Computed values

| Formula | Space group | Method | Remark | Energy of formation [eV per atom] |
|---|---|---|---|---|
| trigonal NbZrS3Te | P3m1, No. 156 | OFR2 | doubtful: it includes the strain energy of another functional's geometry | -1.24 |
| HfTiAg2 | P4mm | PBEsol | - | -0.11 |